First-principles data

Within PBE+D3(BJ), vanadium on the niobium site in NbMoSe2Te2 (space group P-6m2) (x_V = 25%) (remark: doubtful) is found to have a D(E) averaged from about 0.4 eV below to about 0.4 eV above EF of 0.459 states/eV per atom and a spin polarization P close to the Fermi level of -13.01 %.